Simulation summary

r²SCAN+rVV10 predicts that H2S adsorbed on hydroxylated m-HfO2(-111), 2.3 terminal + 2.3 bridging OH nm⁻² (0.76 intact molecules per nm²) has a slab deformation energy of 0.19 eV, a molecular deformation energy on adsorption of 0.05 eV, an interaction energy between the deformed adsorbate and the deformed surface of -1.19 eV, a ΔEc,nl on adsorption (nonlocal dispersion term) of -0.20 eV, a ZPE change on adsorption of 0.08 eV and a largest harmonic wavenumber of the adsorbed species of 2644 cm^-1.

r2SCAN meta-GGA gives an O atom (bonded to 1 In and 3 Ga; to 3 Ga without the defect; 4.00 Å from the defect) at interstitial H (charge -1; as H on metal; nearest metals In at 1.7 Å, Ga at 2.3 Å, In at 3.0 Å, Ga at 3.2 Å and Ga at 3.2 Å) in a-In-Ga-O (cation ratio In:Ga = 3:1) (remark: such values missed their lab check; a learned potential made the glass; the structure isn't a minimum in HSE06; usually not the lowest form at this charge; includes a lasting rearrangement of the glass) a ¹⁷O quadrupolar coupling constant C_Q of 1.87 MHz and a quadrupolar asymmetry parameter ηQ of 0.58.

LAK on r²SCAN geometries gives a Zn atom (neighbours O at 1.88, 2.02 and 2.27 Å; H at 1.57 Å; nearest metal Zn at 3.11 Å; 1.57 Å from the defect) at an O vacancy holding two H (charge 0; as two H on metals; the missing O was bonded to 1 Ga and 3 Zn; nearest metals Ga at 1.8 Å, Zn at 2.0 Å, Zn at 2.2 Å, Zn at 2.2 Å and Ga at 3.0 Å) in a-In–Ga–Zn–O with cation ratio In:Ga:Zn = 1:3:2 (remark: such values missed their lab check; a learned potential made the glass; the sign means little, as η is near 1) a zinc-67 quadrupolar coupling C_Q of 38.8 MHz and a quadrupolar asymmetry parameter ηQ of 0.88.

DD-r²SCAN gives a Si antisite on the N site (Si_N) in beta-silicon nitride (3-coordinate N site, mean N–Si bond length 1.73 Å, spin-only moments 1 μB (charge 0) and 0 μB (charge -1), charge -1 in a higher-lying local minimum) (remark: one charge is never the lowest (negative U)) a generalised configuration coordinate offset ΔQ between the 0 and -1 charge states of 0.93 amu^½ Å and a largest atomic displacement between the 0 and -1 charge states of 0.13 Å.

r²SCAN with HSE06 band edges predicts that a Si-on-Ga substitution (Si_Ga) in GaAl7N8 (Cm, #8) (atomically ordered alloy) (remark: this method missed its lab check) has a highest stable defect charge state of 1 e and a lowest charge state that is stable of 0.00 e.

HSE06 hybrid DFT predicts that a Cr-on-Ga substitution (Cr_Ga) in β-gallium oxide (C2/m, #12) (charge +1, spin 1, on the Ga site with 6 O at a mean 2.00 Å, about Cs symmetry, nucleus: Ga with 6 O at 1.93 to 2.10 Å, 3.06 Å from the atom with the most spin, mean of 2 alike) (remark: the isotropic part lacks core polarization) has an A_iso(⁶⁹Ga) of 32.6 MHz and an anisotropic part (A∥ − a_iso)/2 of the ⁶⁹Ga hyperfine interaction of 1.42 MHz.

harmonic transition-state theory on rev-vdW-DF2 predicts that the reaction CH3CCH3* → CH3CCH2* + H* on Si/Ti-terminated C54-TiSi2(131) (axes a < b < c) (remark: this method missed its lab check on barriers) has a log10 k_fwd (s⁻¹) at 200 °C of 8.4, a log10 k_fwd (s⁻¹) at 300 °C of 9.2, a log10 k_fwd (s⁻¹) at 400 °C of 9.8 and a log10 of the reverse rate coefficient in s⁻¹ per surface site at 300 °C, for unit coverages of the reacting species of 8.6.

rev-vdW-DF2 predicts that adsorbed HCHO on the NH-terminated TiN(111) surface, with NH groups occupying all of the next N positions (1.08 intact molecules per nm²) (remark: not checked against measurements; an idealized termination) has an Ead (negative values indicate attraction to the surface) of -0.23 eV.

PBEsol on r²SCAN geometries gives Si on Ta's site in amorphous Ta50N32O18 (mean over sites) (remark: not checked against measurements; a learned potential made the glass; some hops don't start from their lowest state; some hops differ from the host atom's; sites were chosen for an easy hop of the host's atom) a vacancy binding energy, Eb, with a neighbouring Ta vacancy (positive if attractive) of 0.65 eV and a difference in vacancy-mediated diffusion activation energy from Ta self-diffusion, taken as barrier difference less vacancy binding energy of -0.81 eV.

HSE06 at r²SCAN's lattice gives a complex of a C-on-Si substitution and a S-on-O substitution (C_Si–S_O) in α-quartz silica (charge 0, C1 symmetry, local vibrational mode: the 3rd highest of 3, in a phonon gap) (remark: its lab check passed, but had no case like this; may lie within the host's longitudinal optical band) a harmonic wavenumber of 912 cm^-1.

LAK on r²SCAN geometries gives a Zn atom (neighbours O at 1.92, 1.92 and 2.00 Å; nearest metal Ga at 2.88 Å; 2.09 Å from the defect) at an O vacancy (charge +1; the missing O was bonded to 1 In and 2 Zn; nearest metals In at 2.0 Å, Zn at 2.1 Å, Zn at 2.2 Å, In at 3.3 Å and Ga at 3.5 Å) in a-In–Ga–Zn–O with cation ratio In:Ga:Zn = 3:1:2 (remark: a learned potential made the glass; this form is never the stable one in HSE06) an atomic s spin population ρs in the PAW sphere of 0.013 electrons, a p-orbital spin population in the atom's PAW sphere of 0.023 electrons and a net spin of d character in the atom's projector augmented-wave sphere of 0.011 electrons.

B3LYP-D4/C-PCM with 12 explicit outer waters predicts that [YF4(OH)(H2O)]²⁻(aq) (octahedral, S = 0) has an average Y–F bond length of 2.202 Å, a mean yttrium–oxygen distance for coordinated OH⁻ of 2.253 Å, a d_avg(Y–OH₂) of 2.434 Å, a number of H-bonds donated by the solute to the outer waters of 3 and a nHB accepted from outer-shell waters of 11.

LAK with a full core hole on r²SCAN geometries predicts that an O atom (neighbours Ga at 1.83 Å (which has 4 O), Zn at 2.06 Å (5 O), In at 2.12 Å (5 O), Zn at 2.14 Å (5 O)) in InGaZnO4 (amorphous) (defect-free, melt-quenched sample 5, broadened by 1 eV, energy scale aligned to the experimental peak of ZnO) (remark: such values missed their lab check; a learned potential made the glass) has a X-ray absorption onset E_onset at the O K edge (0.25 Mb criterion) of 532.51 eV, an intensity-weighted mean energy of the O K-edge absorption (528–548 eV) of 538.58 eV, an O K-edge XANES peak energy (peak 1 of 2) of 535.4 eV and an energy of the 2nd of 2 peaks in the O K-edge XANES of 544.0 eV.

r²SCAN+rVV10 gives the reaction Hf* + F* + Sn(acac)2(g) → Hf(acac)* + SnF(acac)(g) at a top Hf atom (originally bonded to 6 F) on HfF4(100) surface (periodic surface cell, 1.52 nm² in area) (remark: not checked against measurements) an energy change on ligand uptake of -1.48 eV.

r2SCAN meta-GGA predicts that the N_O defect in a-In-Ga-Zn-O with a cation ratio of In:Ga:Zn = 3:1:1 (in place of an O atom that was bonded to two Zn (2.00, 2.06 Å) and two In (2.12, 2.21 Å)) (remark: a learned potential made the glass; not checked against measurements, and a related check on crystals missed; the RPA puts such levels lower in energy; one site in one model) has a transition level ε(-/+) measured down from the CBM of 0.39 eV.

r²SCAN+rVV10 with HSE06 band edges gives Sn on Se's site in 2H-MoSe2 (P63/mmc) (in the growth that favours it most, with chemical potentials relative to the elements of 0 eV for Sn and -1.13 eV for Se) (remark: not checked against measurements) a formation energy in the 0 charge state with the Fermi level at the valence band maximum of 1.77 eV, a formation energy in the -1 charge state with the Fermi level at the valence band maximum of 2.41 eV, a formation energy in the -2 charge state with the Fermi level at the valence band maximum of 3.40 eV and an energy of defect formation with the Fermi level at the gap centre of 1.71 eV.